DFT results

formula, space group, method, result
CsTiI3, "C2/c, No. 15", r²SCAN+U+rVV10, unsigned quadrupole coupling constant (QCC) of Ti 25.3 MHz; Ti NQR frequency ν_NQR (highest line) 5.14 MHz
Cs2NiVS4, "C2/c, No. 15", r²SCAN+rVV10, electron effective mass along b 7.6 m_e; electron effective mass at 20° from the normal to the ab plane 12 m_e; effective mass mn* for electrons 20° away from the a axis 20 m_e
LaRuSb2, P4/nmm, r²SCAN+rVV10, V/N 25.0 Å³/atom
Y6SnAs2S3, "C2/m, No. 12", r²SCAN, Y 4d electron count per atom (filled states) 2.0; Sn 5s electron count per atom (filled states) 1.3; Sn 5s-band center vs. EF (occupied states) -7.54 eV; Sn 5p electron count per atom (filled states) 3.2; Sn 5p-band center vs. EF (occupied states) -1.82 eV; As 4s electron count per atom (filled states) 1.5
RbCaTiF6, "Imma, No. 74", r²SCAN+U shifted to the HSE06 gap, refractive index for 589 nm light polarised parallel to the a-axis 1.46; refractive index for 589 nm light polarised parallel to the b-axis 1.49; refractive index along the c axis at 589 nm 1.48
NaCa2ReO6, "P2_1/c, No. 14", r²SCAN, energy offset between the first and second valence bands 0.00 eV
Na3MoBr8, "C222, No. 21", r²SCAN+U+rVV10, net spin moment 0.08 μB/atom
Rb2CuF5, "P4/mmm, No. 123", r²SCAN, maximum local spin magnetic moment μ_spin within a sphere 1.15 Bohr magnetons